First-principles data

Cs₂Li₂US₄ (cesium lithium uranium sulfide) [C2/m] was studied in r²SCAN+rVV10, where its VBM-referenced center of mass of the occupied S 3p partial DOS equals -2.63 eV.
Within r²SCAN with spin–orbit coupling, VRuP [P-62m] is found to have a magnetocrystalline anisotropy K of 0.29 MJ/m³ and an E_MCA of 0.072 meV per magnetic atom.
Within r²SCAN with HSE06 band edges, a Ba-on-Ca antisite defect (BaCa) in walstromite (Ca₂BaSi₃O₉) (Wyckoff position 2i (0.27, 0.22, 0.49), at the chemical potential limit that most favours the defect) is found to have a defect formation energy E^f for a mid-gap Fermi level of 0.36 eV.
PrOs₂ intermetallic [Fd3̄m] was studied in r2SCAN, where its electric field gradient Vzz at Os equals -23.3 ×10²¹ V/m², its (Vxx − Vyy)/Vzz at the Os site equals 0.00, its size of the Os NMR quadrupolar coupling CQ equals 485 MHz and its highest pure quadrupole resonance frequency of osmium equals 242 MHz.
Au-197 Mossbauer data on Zr₃Tc₂Au intermetallic [P4/mmm] was studied in r2SCAN, where its QS(Au) equals -1.99 mm/s, its electric field gradient Vzz at Au equals -18.8 ×10²¹ V/m² and its (Vxx − Vyy)/Vzz at the Au site equals 0.00.
Pb(001) in contact with Sr-ended SrMoO₃(001) was studied in r²SCAN+rVV10, where its interlayer distance at the interface equals 3.22 Å.
Within r²SCAN+U, SrMo₃O₁₄P₂ [P2₁/m] (600 K) is found to have a lattice thermal conductivity along the b axis within a single 100 nm grain of 1.6 W/m-K.
Within r2SCAN, SrCa3Ni [Pm-3m] is found to have an electric field gradient Vzz at Sr of 0.00 ×10²¹ V/m², an electric field gradient Vzz at Ca of -3.32 ×10²¹ V/m², a (Vxx − Vyy)/Vzz at the Ca site of 0.00, a size of the Ca NMR quadrupolar coupling CQ of 3.27 MHz, a highest pure quadrupole resonance frequency of calcium of 0.702 MHz and an electric field gradient Vzz at Ni of 0.00 ×10²¹ V/m².
Within r²SCAN with spin–orbit coupling, SrMnGe3 [P63/mmc] is found to have a magnetocrystalline anisotropy K of 0.15 MJ/m³, an E_MCA of 0.092 meV per magnetic atom, a μ₀H_K of 1.2 T, a magnetic hardness parameter κ of 1.41 and an upper bound on (BH)_max of 19 kJ/m³.
Within r2SCAN, BaCa₂Pt₇B₂ (barium calcium platinum boride) [R3̄m] is found to have a size of the B NMR quadrupolar coupling CQ of 0.074 MHz and a highest pure quadrupole resonance frequency of boron of 0.037 MHz.
Within r2SCAN, V₂PdPt intermetallic [Cmmm] (remark: The state that began with all its spins parallel has lost its moments, and lies 57 meV per spin above this order in r2SCAN, which is far less than parallel spins do in the model. So its spins don't follow the model, and none of these values can be relied on) is found to have a spin-wave velocity along the slowest direction of 58 km s⁻¹.
Within r²SCAN+U+rVV10, RbTlFe2I8 [C2/m] is found to have a b-axis hole mass mh,b of 2.0 m_0, a hole effective mass at 4° from the a* axis of 2.3 m_0 and a hole effective mass at 4° from the c axis of 8.9 m_0.
Within r²SCAN+rVV10, CuBr(100) on AlInP₂(001) [zincblende (100)], lattice match 4 (remark: this method missed its lab check) is found to have a conduction band offset Ec(CuBr) − Ec(AlInP₂) of -0.03 eV.
Within r2SCAN, the W₃La/amorphous SiO₂ interface (remark: a learned potential made the glass; the effective work function missed its lab check) is found to have a work of separation with slabs frozen at the interface geometry of 1.981 J/m2.
Within r²SCAN with spin–orbit coupling, Cr2MnFeAl2 [P4mm] is found to have a magnetocrystalline anisotropy K of 0.29 MJ/m³ and an E_MCA of 0.038 meV per magnetic atom.
Rh(111) in contact with LaScO₃(010) was studied in r²SCAN+rVV10 (remark: this method failed a lab check: a work of adhesion's change between two substrates), where its ideal work of separation (W_sep) equals 1.22 J/m2, its interfacial work of adhesion (bounded above by 2γ of the metal) equals 1.22 J/m2 and its wetting angle θ equals 123 °.
Within r2SCAN, Cr₂O₅ (chromium oxide) [Cmcm] is found to have an AFM–PM transition temperature TN of 82 K. As measured, Cr2O5 (phase not stated) has a Néel temperature of 100 K.
FeCo2Pt8 [C2/m] was studied in r2SCAN, where its (Vxx − Vyy)/Vzz at the Fe site equals 0.40 and its (Vxx − Vyy)/Vzz at the Co site equals 0.28.
Within r2SCAN, Sr2Cu3AuAs4 [P-4m2] is found to have an electric field gradient Vzz at Au of -0.67 ×10²¹ V/m² and a (Vxx − Vyy)/Vzz at the Au site of 0.00.
MAX-phase V₂GeC was studied in r2SCAN, where its lowest plasmon excitation energy equals 19.50 eV and its bandwidth of hyperbolic dispersion equals 0.00 eV.
Within r²SCAN with spin–orbit coupling, MnRhPdCu [Pma2] is found to have a μ_orb of Mn (spins ∥ b) of 0.019 μB, a μ_orb of Rh (spins ∥ b) of -0.006 μB, a μ_orb of Pd (spins ∥ b) of 0.001 μB, an orbital magnetic moment of manganese with spins along the a axis of 0.020 μB, an orbital magnetic moment of rhodium with spins along the a axis of 0.012 μB and an orbital magnetic moment of palladium with spins along the a axis of 0.003 μB.
Within r²SCAN+rVV10, Au-197 Mossbauer data on AuSe₄S₂Cl₂ [P1̄] is found to have a QS(Au) of 2.34 mm/s, an electric field gradient Vzz at Au of 22.1 ×10²¹ V/m² and a (Vxx − Vyy)/Vzz at the Au site of 0.11.
A Cr atom occupying an Al site (CrAl) in amorphous Al₂O₃ (site average) was studied in HSE06 (remark: this method failed its lab check; a learned potential made the glass; only 1 of 6 sites gave a value), where its effective correlation energy U for charge state +2 equals 1.06 eV.
Within r2SCAN, the 197Au Mössbauer spectrum of Y4AuSeS2 [P2/m] is found to have a QS(Au) of 2.64 mm/s, an electric field gradient Vzz at Au of 22.4 ×10²¹ V/m² and a (Vxx − Vyy)/Vzz at the Au site of 0.84.
Within r²SCAN with spin–orbit coupling, Y₂CoIrAl intermetallic [Imm2] is found to have a magnetocrystalline anisotropy K of 0.16 MJ/m³ and an E_MCA of 0.095 meV per magnetic atom.
Within r²SCAN with HSE06 band edges, an interstitial H atom (Hᵢ) in AgBi₄F₁₃ (silver bismuth fluoride) [I4̄] (growth conditions most conducive to defect formation) is found to have a defect formation energy E^f for a mid-gap Fermi level of 1.16 eV.
P-type carriers in LiMg₂RuH₇ (lithium magnesium ruthenium hydride) [P6₃/mmc] was studied in HSE06 with spin–orbit coupling (remark: The holes are so heavy that they may hop rather than move in bands, which the calculation assumes), where its max. power factor/τ (T = 300 K) equals 12 ×10¹⁰ W/(m K² s), its max. power factor/τ (T = 600 K) equals 15 ×10¹⁰ W/(m K² s) and its max. power factor/τ (T = 900 K) equals 15 ×10¹⁰ W/(m K² s).
Within r²SCAN+rVV10, RbTl₂IrBr₆ (rubidium thallium iridium bromide) [Pmmn] is found to have a (Vxx − Vyy)/Vzz at the Rb site of 0.11 and a (Vxx − Vyy)/Vzz at the Tl site of 0.06.
Within r2SCAN, MgZrIr intermetallic [Pnma] is found to have an electric field gradient Vzz at Ir of 15.3 ×10²¹ V/m², a (Vxx − Vyy)/Vzz at the Ir site of 0.90, a size of the Ir NMR quadrupolar coupling CQ of 302 MHz and a highest pure quadrupole resonance frequency of iridium of 170 MHz.
Within r²SCAN+rVV10, NaHgBi intermetallic [F4̄3m] is found to have a Fermi-level density of states g(EF) in the presence of SOC of 0.11 per eV per atom.
A N atom occupying an O lattice site (NO) in Ba₃BO₃P [P6₃/mmc] was studied in r²SCAN with HSE06 band edges (remark: further charges may be stable), where its classical electron capture barrier ΔEb (initial charge 0) equals 0.46 eV.
Al₉Si₂O₁₉B [Cm] was studied in r2SCAN, where its n for E ∥ (θ = 50° from z, φ = 180° from x) equals 1.631, its n for E ∥ (θ = 40° from z, φ = 0° from x) equals 1.646 and its refractive index nb (E ∥ b) equals 1.657.